Calculated properties

unsupported (001) nanosheet comprising 6 cationic layers of antipolar Pbca-HfO2, indexing cell: 10.0 × 5.2 × 5.0 Å, in-plane lattice: relaxed, reference area: as cut, surfaces: bare; r2SCAN+rVV10 (remark: not checked against measurements); mean bond length of O bound to 2 cations (at the surface) 1.97 Å; mean Bader charge of O bound to 2 cations (at the surface) -1.22 e; mean bond length of O bound to 3 cations (at the surface) 2.11 Å; mean Bader charge of O bound to 3 cations (at the surface) -1.30 e; mean bond length of O bound to 4 cations (at the surface) 2.18 Å; mean Bader charge of O bound to 4 cations (at the surface) -1.33 e